DFT results

one Pt adatom on strained Mo(110) (εxx = εyy = +1.5%) was studied in RPBE (remark: the same calculation in r2SCAN+rVV10 missed its lab check on metal adatoms), where its ΔE_ads from the free atom (negative = exothermic) equals -5.725 eV.

a single Hf adatom on θ-TaN(0001), with a full layer of NH in the places of the next N was studied in r2SCAN+rVV10 (remark: this method missed its lab check on metal adatoms; it has partly or wholly broken a bond of the surface; the program warned about an electronic state; the slab's magnetism may be an artefact; an idealized termination), where its ΔE_ads from the free atom (negative = exothermic) equals -8.181 eV.

one Mo adatom on 0.25 ML C/Ir(111) was studied in RPBE (remark: the same calculation in r2SCAN+rVV10 missed its lab check on metal adatoms; the added element's arrangement is assumed), where its ΔE_ads from the free atom (negative = exothermic) equals -6.291 eV.

a single Mg adatom on bare CoSi2(111), ending in a Si-Co-Si trilayer was studied in RPBE (remark: the same calculation in r2SCAN+rVV10 missed its lab check on metal adatoms), where its ΔE_ads from the free atom (negative = exothermic) equals -2.324 eV.

a single hafnium atom on the (0001) face of rhenium was studied in PBEsol (remark: the same calculation in r2SCAN+rVV10 missed its lab check on metal adatoms), where its ΔE_ads from the free atom (negative = exothermic) equals -7.196 eV.

Within PBEsol, a single Na adatom on bare MgO(100) (remark: the same calculation in r2SCAN+rVV10 missed its lab check on metal adatoms) is found to have a ΔE_ads from the free atom (negative = exothermic) of -0.348 eV.

Within r2SCAN+rVV10, Al/α-Al₂O₃(0001) (single adatom, clean surface) (remark: this method missed its lab check on metal adatoms) is found to have a ΔE_ads from the free atom (negative = exothermic) of -2.888 eV.

Within r2SCAN+rVV10, C/1T-HfS₂ monolayer (single adatom) (remark: not checked against measurements; the adatom is metastable, as it's lower once it enters or rearranges the surface) is found to have a ΔE_ads from the free atom (negative = exothermic) of -3.125 eV.

Within RPBE, a P monomer on bare NiAl(110) (remark: not checked against measurements) is found to have a ΔE_ads from the free atom (negative = exothermic) of -3.901 eV.

Within RPBE, a single Ag adatom on Ru(0001) under 3% of biaxial tension (remark: the same calculation in r2SCAN+rVV10 missed its lab check on metal adatoms) is found to have a ΔE_ads from the free atom (negative = exothermic) of -2.160 eV.

Within PBEsol, a single palladium atom on the (100) face of silver (remark: the same calculation in r2SCAN+rVV10 missed its lab check on metal adatoms) is found to have a ΔE_ads from the free atom (negative = exothermic) of -3.441 eV.

Within r2SCAN+rVV10, an adsorbed Al monomer on compressively strained Cu(110) (3%, biaxial) (remark: this method missed its lab check on metal adatoms; the adatom is metastable, as it's lower once it enters or rearranges the surface) is found to have a ΔE_ads from the free atom (negative = exothermic) of -4.165 eV.

a single Ru adatom on two layers of pseudomorphic Cu on Pt(111) was studied in RPBE (remark: the same calculation in r2SCAN+rVV10 missed its lab check on metal adatoms; the adatom is metastable, as it's lower once it enters or rearranges the surface; the adatom is partly embedded, or the surface buckles under it; functionals disagree on its spin; the added element's arrangement is assumed), where its ΔE_ads from the free atom (negative = exothermic) equals -3.257 eV.

Within RPBE, a single silicon adatom on bare WC(0001) ending in W (remark: not checked against measurements) is found to have a ΔE_ads from the free atom (negative = exothermic) of -4.514 eV.

Within HSE06+D3(BJ)//r2SCAN+rVV10, a single Si adatom on Si(100)-(2×1), with one H on each dimer atom (remark: not checked against measurements; the adatom is metastable, as it's lower once it enters or rearranges the surface; it has partly or wholly broken a bond of the surface) is found to have a ΔE_ads from the free atom (negative = exothermic) of -2.873 eV.

a single Zr adatom on Rh(100) was studied in r2SCAN+rVV10 (remark: this method missed its lab check on metal adatoms; the program warned about an electronic state), where its ΔE_ads from the free atom (negative = exothermic) equals -8.022 eV.

a single Ti adatom on Ta(110) under 3% of biaxial tension was studied in RPBE (remark: the same calculation in r2SCAN+rVV10 missed its lab check on metal adatoms; functionals disagree on its spin), where its ΔE_ads from the free atom (negative = exothermic) equals -4.433 eV.

Within rev-vdW-DF2, an Ag monomer on bare TiC(100) (remark: the same calculation in r2SCAN+rVV10 missed its lab check on metal adatoms) is found to have a ΔE_ads from the free atom (negative = exothermic) of -1.648 eV.

a single iron atom on the (100) face of gold was studied in PBEsol (remark: the same calculation in r2SCAN+rVV10 missed its lab check on metal adatoms), where its ΔE_ads from the free atom (negative = exothermic) equals -4.122 eV.

a single Mn adatom on bare ZrN(100) was studied in RPBE (remark: the same calculation in r2SCAN+rVV10 missed its lab check on metal adatoms; the program warned about an electronic state), where its ΔE_ads from the free atom (negative = exothermic) equals -1.462 eV.

Within HSE06+D3(BJ)//r2SCAN+rVV10, an isolated Ge adatom on single-layer MoSe₂ (remark: not checked against measurements; functionals disagree on its spin) is found to have a ΔE_ads from the free atom (negative = exothermic) of -1.370 eV.

Within rev-vdW-DF2, a Ta monomer on bare RuAl(110) (remark: the same calculation in r2SCAN+rVV10 missed its lab check on metal adatoms) is found to have a ΔE_ads from the free atom (negative = exothermic) of -7.604 eV.

a single palladium atom on the (0001) face of osmium was studied in r2SCAN+rVV10 (remark: this method missed its lab check on metal adatoms), where its ΔE_ads from the free atom (negative = exothermic) equals -4.409 eV.

a single gallium atom on the (0001) face of cobalt was studied in RPBE (remark: the same calculation in r2SCAN+rVV10 missed its lab check on metal adatoms), where its ΔE_ads from the free atom (negative = exothermic) equals -2.646 eV.

Within r2SCAN+rVV10, an adsorbed Pd monomer on the clean (001) surface of beta-Mo₂N (remark: this method missed its lab check on metal adatoms; the slab's magnetism may be an artefact) is found to have a ΔE_ads from the free atom (negative = exothermic) of -4.391 eV.

an isolated Nb adatom on single-layer WS₂ was studied in HSE06+D3(BJ)//r2SCAN+rVV10 (remark: the same calculation in r2SCAN+rVV10 missed its lab check on metal adatoms; the adatom is metastable, as it's lower once it enters or rearranges the surface), where its ΔE_ads from the free atom (negative = exothermic) equals -2.270 eV.

an adsorbed In monomer on clean W₂N(001) in the tetragonal β-Mo₂N-type phase was studied in RPBE (remark: the same calculation in r2SCAN+rVV10 missed its lab check on metal adatoms; the surface is metastable, as it has a lower form), where its ΔE_ads from the free atom (negative = exothermic) equals -2.499 eV.

a single gallium atom on the (100) face of nickel was studied in r2SCAN+rVV10 (remark: this method missed its lab check on metal adatoms), where its ΔE_ads from the free atom (negative = exothermic) equals -4.134 eV.

Within RPBE, a single rhodium atom on the (100) face of iron (remark: the same calculation in r2SCAN+rVV10 missed its lab check on metal adatoms) is found to have a ΔE_ads from the free atom (negative = exothermic) of -5.255 eV.

Within RPBE, a single fluorine atom on the (100) face of niobium (remark: not checked against measurements) is found to have a ΔE_ads from the free atom (negative = exothermic) of -5.546 eV.

Within HSE06+D3(BJ)//r2SCAN+rVV10, F/1T-PtS₂ monolayer (single adatom) (remark: not checked against measurements) is found to have a ΔE_ads from the free atom (negative = exothermic) of -1.546 eV.

Within r2SCAN+rVV10, a single Au adatom on Al(100) (remark: this method missed its lab check on metal adatoms) is found to have a ΔE_ads from the free atom (negative = exothermic) of -4.311 eV.